First-principles data

compound  symmetry  system  theory  remark  result
wurtzite GaN  -  magnesium–manganese defect pair (MgGa–MnGa), charge 0, spin 3/2, about Cs symmetry, nucleus: N with 1 Mn at 1.81 Å, 2 Ga at 1.97 to 1.98 Å and 1 Mg at 2.12 Å, 1.81 Å from the atom with the most spin  HSE06  -  isotropic part of the nitrogen-14 hyperfine tensor -4.10 MHz; dipolar hyperfine coupling T of ¹⁴N (A∥ = A_iso + 2T) -2.26 MHz; quadrupolar coupling constant CQ for nitrogen-14 1.75 MHz; asymmetry parameter of the electric-field-gradient (EFG) tensor 0.63; net unpaired spin inside the atomic Voronoi polyhedron -0.106 electrons; s-projected spin magnetization within the atom's PAW sphere -0.006 electrons
beta-Si3N4  P63/m  Pd on Si's site, charge -2, spin 1, about Cs symmetry, nucleus: N with 2 Si at 1.66 Å and 1 Pd at 2.05 Å, 2.05 Å from the atom with the most spin  HSE06  -  isotropic part of the nitrogen-14 hyperfine tensor 22.1 MHz; dipolar hyperfine coupling T of ¹⁴N (A∥ = A_iso + 2T) 3.07 MHz; quadrupolar coupling constant CQ for nitrogen-14 -2.00 MHz; asymmetry parameter of the electric-field-gradient (EFG) tensor 0.15; net unpaired spin inside the atomic Voronoi polyhedron 0.164 electrons; s-projected spin magnetization within the atom's PAW sphere 0.016 electrons
BN  F-43m  substitutional iron impurity at the boron site (FeB), charge -1, spin 2, about D2d symmetry, nucleus: N with 4 B at 1.54 to 1.57 Å, 3.98 Å from the atom with the most spin, mean of 4 alike  PBEsol on HSE06 geometries  not a gapped ground state in this method  isotropic part of the nitrogen-14 hyperfine tensor 1.37 MHz; dipolar hyperfine coupling T of ¹⁴N (A∥ = A_iso + 2T) 0.21 MHz; quadrupolar coupling constant CQ for nitrogen-14 -0.44 MHz; net unpaired spin inside the atomic Voronoi polyhedron 0.011 electrons
wurtzite AlN  P63mc  Li on Al's site next to Sc on Al's site, charge 0, spin 1, about Cs symmetry, nucleus: N with 2 Al at 1.83 Å, 1 Li at 1.96 Å and 1 Sc at 2.02 Å, 3.17 Å from the atom with the most spin  HSE06  -  isotropic part of the nitrogen-14 hyperfine tensor 6.08 MHz; dipolar hyperfine coupling T of ¹⁴N (A∥ = A_iso + 2T) 3.87 MHz; quadrupolar coupling constant CQ for nitrogen-14 -1.43 MHz; asymmetry parameter of the electric-field-gradient (EFG) tensor 0.78; net unpaired spin inside the atomic Voronoi polyhedron 0.176 electrons; s-projected spin magnetization within the atom's PAW sphere 0.007 electrons
Si2N2O  Cmc21  Cr on Si's site, charge 0, spin 1, about C1 symmetry, nucleus: N with 2 Si at 1.71 to 1.72 Å and 1 Cr at 1.82 Å, 1.82 Å from the atom with the most spin  PBEsol on HSE06 geometries  -  isotropic part of the nitrogen-14 hyperfine tensor -4.75 MHz; dipolar hyperfine coupling T of ¹⁴N (A∥ = A_iso + 2T) -0.50 MHz; quadrupolar coupling constant CQ for nitrogen-14 -1.19 MHz; net unpaired spin inside the atomic Voronoi polyhedron 0.017 electrons
bixbyite In2O3  Ia-3  Ga on In's site next to N on O's site, charge +2, spin 1/2, on the In site with 6 O at a mean 2.19 Å, about C1 symmetry, nucleus: N with 1 O at 1.36 Å, 1 Ga at 1.92 Å and 1 In at 2.54 Å, part of the defect and with the most spin  r2SCAN on HSE06 geometries  in a test radical the isotropic part was over 25% off the all-electron value  isotropic part of the nitrogen-14 hyperfine tensor 53.0 MHz; dipolar hyperfine coupling T of ¹⁴N (A∥ = A_iso + 2T) 36.1 MHz
wurtzite OZn  P63mc  copper–nitrogen defect pair (CuZn–NO), charge -1, spin 1/2, about C3v symmetry, nucleus: N with 1 Cu at 1.87 Å and 3 Zn at 1.92 Å, part of the defect, 1.87 Å from the atom with the most spin  DD-PBE0 on HSE06 geometries  -  isotropic part of the nitrogen-14 hyperfine tensor 19.7 MHz; dipolar hyperfine coupling T of ¹⁴N (A∥ = A_iso + 2T) 9.23 MHz; quadrupolar coupling constant CQ for nitrogen-14 1.27 MHz; net unpaired spin inside the atomic Voronoi polyhedron 0.191 electrons
C  Fd-3m  germanium–nitrogen defect pair (GeC–NC), charge 0, spin 1/2, about Cs symmetry, nucleus: N with 2 C at 1.43 Å and 1 Ge at 1.73 Å, part of the defect, 2.02 Å from the atom with the most spin  r2SCAN on HSE06 geometries  in a test radical the isotropic part was over 25% off the all-electron value  isotropic part of the nitrogen-14 hyperfine tensor 109 MHz; dipolar hyperfine coupling T of ¹⁴N (A∥ = A_iso + 2T) 9.71 MHz
rutile GeO2  P42/mnm  F on O's site next to N on O's site, charge +1, spin 1/2, about C2v symmetry, nucleus: N with 3 Ge at 1.89 to 1.97 Å, part of the defect and with the most spin  HSE06  -  isotropic part of the nitrogen-14 hyperfine tensor 35.7 MHz; dipolar hyperfine coupling T of ¹⁴N (A∥ = A_iso + 2T) 42.7 MHz; quadrupolar coupling constant CQ for nitrogen-14 3.51 MHz; asymmetry parameter of the electric-field-gradient (EFG) tensor 0.13; net unpaired spin inside the atomic Voronoi polyhedron 0.895 electrons; s-projected spin magnetization within the atom's PAW sphere 0.024 electrons